First-principles data

| compound | space group | system | theory | remark | effective mass of electrons [m₀] |
|---|---|---|---|---|---|
| LaMnSbO6 | P312 | - | DFT-PBEsol | - | 1.12 |
| C10H20MgO12 | #2 | - | DFT-r2SCAN | - | 2.07 |
| ordered Cs2Zn0.5Cd0.5SbH | #6 | - | DFT-PBEsol | - | 0.39 |
| cesium cadmium cobalt hydride (CsCdCoH6) | #149 | at 12 GPa | DFT-r2SCAN | - | 0.97 |
| H1 La1 O1 | #216 | - | vdW-DF3-opt1 | - | 0.99 |
| AlN | Fm-3m | -1% uniaxial strain along [110] | SCAN+rVV10 | doubtful | 0.40 |
| Nb-Rh-Ga-Bi compound Nb2Rh2GaBi | #122 | - | DFT-HSE06 | doubtful | 0.25 |
| indium gallium aluminum nitride (In5GaAlN7) | #160 | uniaxial strain ∥ [0001]: -0.5% | DFT-r2SCAN | - | 0.13 |
| barium vanadium iodide (BaVI4) | #10 | - | r2SCAN+D3(BJ) | doubtful | 1.19 |
| Si4H8N2S2 | C2/c | -3% biaxial strain in the (100) plane | rVV10 | - | 1.46 |
| Al1 As2 In2 P1 | #156 | at 3 GPa | DFT-HSE06 | - | 0.10 |
| HgZn3Se4 | P-4m2 | - | DFT-HSE06 | - | 0.10 |
| zinc actinium oxide (ZnAc2O4) | #139 | +1% biaxial strain in (001), no Poisson relaxation | AK13 | - | 0.62 |
| Ag2 Bi1 O4 Sb1 | #5 | - | DFT-r2SCAN | - | 0.72 |
| ordered Ba0.75Sr0.25NiO2 | #44 | +1% uniaxial deformation along [001], cell otherwise fixed | DFT-PBEsol | doubtful: the gap is so narrow that the bands may be inverted | 1.90 |
| sodium magnesium scandium iodide (NaMgScI6) | #149 | - | MN15-L | doubtful | 1.43 |